First-principles data

According to AM05, NiAl4Si (No. 123) has a formation energy of -0.21 eV/atom.
According to r²SCAN, ordered LaHf0.75Zr0.25Ge (No. 12) has a formation energy of -0.68 eV/atom.
At the PBEsol level, BaCuSn2 (R-3m) shows a formation energy of -0.42 eV/atom.
At the optB88-vdW level, YAlO2S (No. 99) shows a formation energy of -3.21 eV/atom.
According to LDA, HfZr2 (I4/mmm) (remark: doubtful: it includes the strain energy of another functional's geometry) has a formation energy of 0.08 eV/atom.
At the WC level, Ga3Al3As4Sb2 (No. 8) (remark: doubtful: it includes the strain energy of another functional's geometry) shows a formation energy of -0.26 eV/atom.
According to PBEsol+D3(BJ), ordered AuPSe1.5S0.5 (No. 1) (remark: doubtful: it includes the strain energy of another functional's geometry) has a formation energy of 0.02 eV/atom.
According to HSE06, CaPt2Ge2 (I4/mmm) has a formation energy of -0.81 eV/atom.
According to revTPSS, Rb2ScGaBr6 (No. 148) (remark: doubtful: it includes the strain energy of another functional's geometry) has a formation energy of -1.63 eV/atom.
At the rev-vdW-DF2 level, Li2PdSb (No. 216) shows a formation energy of -0.55 eV/atom.
At the HSE06 level, Cu2CdGeTeSSe2 (No. 8) shows a formation energy of -0.43 eV/atom.
At the OFR2 level, Sr2Sc (I4/mmm) shows a formation energy of 0.29 eV/atom.
According to r²SCAN, Li2MgBr2Cl2 (Cmmm) has a formation energy of -1.96 eV/atom.
At the LDA level, Ti6N (P-31m) (remark: doubtful: it includes the strain energy of another functional's geometry) shows a formation energy of -0.64 eV/atom.
At the PBEsol level, EuSb2O4I (No. 123) shows a formation energy of -1.82 eV/atom.
At the PET-OMat-S (machine-learned potential) level, Sc3Zn (No. 139) shows a formation energy of -0.06 eV/atom.
At the optB86b-vdW level, K2ScSbS4 (No. 10) shows a formation energy of -1.41 eV/atom.
According to r²SCAN, Ti3Ru2Ir (No. 123) has a formation energy of -0.87 eV/atom.
At the PBEsol level, hexagonal InGaO3 (P63/mmc) shows a formation energy of -1.79 eV/atom.
At the PET-OMat-S (machine-learned potential) level, B3P2N (No. 156) shows a formation energy of -0.32 eV/atom.
At the MACE-MPA-0 (machine-learned potential) level, TiPdNiSn (No. 216) shows a formation energy of -0.48 eV/atom.
According to RPA@r2SCAN, YScCO (No. 186) has a formation energy of -2.02 eV/atom.
According to HSE06, K2HgTe (No. 225) has a formation energy of -0.84 eV/atom.
According to LDA, InBN2 (P-4m2) (remark: doubtful: it includes the strain energy of another functional's geometry) has a formation energy of -0.30 eV/atom.
According to MACE-MPA-0+D3(BJ) (machine-learned potential), ordered AlSeBr0.25Cl0.25I0.5 (No. 1) has a formation energy of -1.05 eV/atom.
At the r²SCAN level, Ga4Al3N5P2 (No. 8) shows a formation energy of -0.68 eV/atom.
According to PBEsol, Cd4BeTe5 (No. 44) has a formation energy of -0.35 eV/atom.
According to r²SCAN, LaPdSn2Si (No. 107) has a formation energy of -0.65 eV/atom.
At the HSE06 level, Tl6Si5 (No. 167) shows a formation energy of 0.54 eV/atom.
At the r2SCAN+D3(BJ) level, Hf4ZnP (I422) shows a formation energy of -0.69 eV/atom.
According to rSCAN, CaCuNiP2 (No. 119) has a formation energy of -0.78 eV/atom.
At the r²SCAN level, W2VSi6 (No. 21) shows a formation energy of -0.33 eV/atom.